Computed values

We ran RPBE + transition-state theory with r²SCAN vibrations on PdSi in Pnma (0.2 at.% excess Pd) (remark: the same calculation in r2SCAN missed its lab check on diffusion in compounds; a lower path may exist) and found that its diffusion activation energy Q of Pd in the c direction at 300 °C (net atomic transport, not tracer) is 1.23 eV, its base-10 logarithm of the net-transport diffusion coefficient of palladium along [001], as distinct from its tracer value, in cm²/s at 100 °C is -22.6, its base-10 logarithm of the net-transport diffusion coefficient of palladium along [001], as distinct from its tracer value, in cm²/s at 300 °C is -16.8 and its base-10 logarithm of the net-transport diffusion coefficient of palladium along [001], as distinct from its tracer value, in cm²/s at 400 °C is -15.2.
When palladium silicide (Pd2Si) in P-62m (0.2 at.% excess Si) is calculated with PBEsol + transition-state theory with r²SCAN vibrations (remark: the same calculation in r2SCAN missed its lab check on diffusion in compounds; the crystal distorts easily, so it may depend on the cell; a lower path may exist), the E_a(Pd, ⊥ c, 300 °C) for net transport, non-tracer is 1.45 eV.
We ran RPBE + transition-state theory with r²SCAN vibrations on PdAl intermetallic in P2_13 (0.2 at.% excess Al) (remark: the same calculation in r2SCAN missed its lab check on diffusion in compounds) and found that its local Arrhenius slope at 300 °C, as an activation energy, of the net-transport (not tracer) diffusivity of Pd is 2.51 eV, its log10 of the mass-transport (non-tracer) diffusion coefficient of Pd in cm²/s at 100 °C is -35.8, its log10 of the mass-transport (non-tracer) diffusion coefficient of Pd in cm²/s at 300 °C is -23.9 and its log10 of the mass-transport (non-tracer) diffusion coefficient of Pd in cm²/s at 400 °C is -20.7.